crystal & system & method & remark & result \\
\hline
MoOBr$_{2}$ surface species on tetragonal MoSi$_{2}$(110) with Mo and Si in the outermost layer & - & rev-vdW-DF2 & - & shortest interfacial Mo–Si bond, adsorbate Mo to surface Si 2.28 angstrom; shortest bond from adsorbate Mo to surface Mo 2.74 angstrom; shortest interfacial Br–Mo bond, adsorbate Br to surface Mo 2.66 angstrom; shortest interfacial O–Si bond, adsorbate O to surface Si 1.75 angstrom; shortest interfacial O–Mo bond, adsorbate O to surface Mo 2.11 angstrom; longest intra-adsorbate Mo-Br bond length 2.82 angstrom \\
gaseous Ru(allyl)Br⁻ & doublet, anion of: (allyl)bromoruthenium & ωB97X-D3(BJ) & - & Hirshfeld charge of the ruthenium atom 0.09 e; net charge on the allyl group from Hirshfeld population analysis -0.57 e; Hirshfeld charge of the bromine atom -0.52 e; Hirshfeld spin population on the Ru atom 1.00; Hirshfeld spin population on the allyl ligand -0.01; Hirshfeld spin population on the Br atom 0.01 \\
solid W(C2HF2N)(CO)5 (C2HF2N has SMILES [C-]#[N+]C(F)F) & molecular crystal, space group P-1, 2 formula units per primitive cell, hypothetical packing copied from the Cr analogue & r2SCAN-D4//rev-vdW-DF2 & the same calculation in rev-vdW-DF2 missed its lab check on differences between like compounds; melting and decomposition are ignored; this method overstates metal-organics' vapor pressures, on average over tenfold; a very soft mode may overstate the entropy and pressure & decimal logarithm of the saturated vapour pressure in Pa at -50 °C -2.2; decimal logarithm of the saturated vapour pressure in Pa at 0 °C 1.7; decimal logarithm of the saturated vapour pressure in Pa at 25 °C 3.2; decimal logarithm of the saturated vapour pressure in Pa at 50 °C 4.4; sublimation temperature T$_{sub}$ at a vapour pressure of 1 mmHg 280 K \\
*SiHF$_{2}$ → *SiF$_{2}$ + *H over Mo(321) & - & harmonic transition-state theory on r2SCAN+rVV10//rev-vdW-DF2 & the same calculation in rev-vdW-DF2 missed its lab check on barriers & log10(k$_{f}$/s⁻¹) at 200 °C 12.1; log10(k$_{f}$/s⁻¹) at 300 °C 12.3; log10(k$_{f}$/s⁻¹) at 400 °C 12.5; log10 k$_{b}$ (s⁻¹ per site, unit coverages) at 300 °C 9.3 \\
N/RuAl(110) with 12.0 N atoms nm⁻² adsorbed on the originally clean surface & reaction NH3(g) → N(surface) + 3/2 H2(g), simulation cell with a 1.00 nm² cross-section parallel to the surface & rev-vdW-DF2//r2SCAN+rVV10 & r2SCAN+rVV10 missed its lab check; a rebuilt layer, which a real surface needn't reach; r2SCAN+rVV10's magnetism here may be an artefact & mean differential reaction energy over the range from zero to this coverage 0.35 eV \\
amorphous InGaZnO$_{4}$ generated with a cooling rate of 270 K/ps & O atom (neighbours Ga at 1.88 Å (which has 4 O), In at 2.18 Å (6 O), In at 2.26 Å (5 O), In at 2.29 Å (5 O); 2.72 Å from the defect) at an O vacancy (charge 0; the missing O was bonded to 2 In and 2 Zn; nearest metals Zn at 1.5 Å, Zn at 1.9 Å, In at 1.9 Å, In at 2.4 Å and Ga at 3.5 Å), broadened by 1 eV, energy scale aligned to the experimental peak of ZnO & LAK with a full core hole on r2SCAN geometries & such values missed their lab check; a learned potential made the glass & oxygen K-edge XAS onset (0.25 Mb cross-section threshold) 532.03 eV; center of gravity of the O K-edge absorption from 528 to 548 eV 538.15 eV; O K-edge XANES peak energy (peak 1 of 2) 533.5 eV; O K-edge absorption peak energy (2nd of 2 peaks) 537.4 eV \\
Si–N bond cleavage in the silicon oxynitride cluster model Si(OSiH$_{3}$)$_{2}$(NH$_{2}$)-NHSiH$_{3}$ by HF together with H$_{3}$O⁺ in aqueous solution & 3 more waters included explicitly, 1 mol dm⁻³ etchant with its components already associated, proceeds associatively & ωB97M-V/SMD//B3LYP-D4 & this method missed its lab check & electronic energy of the third intermediate (an adduct) with respect to the isolated reactants -166.7 kJ/mol; electronic energy of the fourth transition state (Si–N bond breaking) with respect to the isolated reactants -119.9 kJ/mol; product complex (PC) electronic energy relative to infinitely separated reactants -188.2 kJ/mol \\
gas-phase reaction InCl2(OCH2CF3) → InCl2 + OCH2CF3 & - & a collision-limit estimate on CCSD(T)//PBE0-D3(BJ) & not checked against measurements & maximum possible log10 k∞ at 200 °C, k∞ in s⁻¹ -14.8; maximum possible log10 k∞ at 300 °C, k∞ in s⁻¹ -8.7; maximum possible log10 k∞ at 400 °C, k∞ in s⁻¹ -4.4 \\
pristine (100) surface of TiN & reaction Mo(PhEt)2 → C16H19Mo* + H* (by C-H scission, on the surface's metal atoms; Mo(PhEt)2 = bis(ethylbenzene)molybdenum) at a full inhibitor layer of 3-hexyne (bound by hexyne → C6H9* + ½ H2; 2.8 per nm²), less one molecule per cell,, cell footprint 1.78 nm², gas pressure set to 10 Pa & transition-state theory on r2SCAN+rVV10 & not checked against measurements; an unconfirmed saddle; with estimated vibrations & Arrhenius activation energy of the surface reaction starting from the adsorbed state at 250 °C 1.27 eV; log10(ν / s⁻¹) of the reaction out of the adsorbed state at 250 °C 12.8; log10 of the rate constant from the adsorbed state in s⁻¹ at 250 °C 0.6 \\
the gas-phase dissociative ionization e⁻ + SiF(NH2)3 → Si(NH2)3⁺ + F + 2 e⁻ & - & CCSD(T)//ωB97X-D3(BJ) & not checked against measurements & thermochemical threshold at 0 K 12.44 eV \\
reaction HCl* + O* → OH* + Cl* on Si-terminated C54-TiSi2(111) & - & optB88-vdW//rev-vdW-DF2 & not checked against measurements & ΔE$_{r}$ (each adsorbed species calculated separately) -0.46 eV \\
two-atom system of uncharged As and Sb in free space & lowest electronic state found, relative to the separated-atom limit & scalar-relativistic MP2 & not checked against measurements & energy relative to the separated atoms at R = 1.4 Å 32.00 eV; energy relative to the separated atoms at R = 1.5 Å 19.86 eV; energy relative to the separated atoms at R = 1.6 Å 11.57 eV; energy relative to the separated atoms at R = 1.8 Å 2.170 eV; energy relative to the separated atoms at R = 2 Å -1.784 eV; energy relative to the separated atoms at R = 2.2 Å -3.074 eV \\
m-HfO$_{2}$ & gold dopant on a hafnium site, lowest-energy configuration for each charge state & HSE & the supercell may bias an open shell's anisotropy; not checked against measurements & lowest diagonal component of the elastic dipole tensor in its principal axes, for charge state +2 and a Fermi level at the valence band edge (positive if it swells the crystal) -7.8 eV; middle eigenvalue of the elastic dipole tensor, charge state +2, E$_{F}$ at the valence band maximum (positive for lattice expansion) 4.4 eV; largest eigenvalue of the defect force-dipole tensor at charge +2, with the Fermi level at the valence band edge (positive when the defect expands the lattice) 7.4 eV \\
gas-phase dissociation HfCl3(SMe) → HfCl3 + SMe & - & ωB97M-V//ωB97X-D3(BJ) & not checked against measurements & dissociation energy at 0 K 3.86 eV \\
holes self-trapped as a peroxide in the +2 charge state in amorphous indium gallium oxide (In:Ga atomic ratio 1:1) & on atoms within a few Å of an O site at the VBM, initially bonded to Ga (1.87 Å), In (2.04 Å) and In (2.23 Å), E$_{F}$ at the CBM, relative to the pristine film & HISS & a learned potential made the glass; not checked against measurements, and a related check on crystals missed; one site in one model & energy of formation for charge state +2 3.28 eV \\
amorphous In-Ga-Zn-O (In:Ga:Zn = 3:1:1) & Zn atom (neighbours O at 1.90, 1.91, 1.98 and 2.11 Å; nearest metal In at 3.06 Å; 2.87 Å from the defect) at interstitial H (charge +1; as a hydroxyl; nearest metals In at 2.6 Å, In at 2.7 Å, Zn at 2.9 Å, In at 2.9 Å and In at 3.1 Å) & r2SCAN ΔSCF & not checked against measurements; a learned potential made the glass; without the cell's charged background, about 0.2 eV higher per unit of positive charge & core-electron binding energy shift ΔCEBE of Zn 2p from the Zn mean in the defect-free film 0.38 eV \\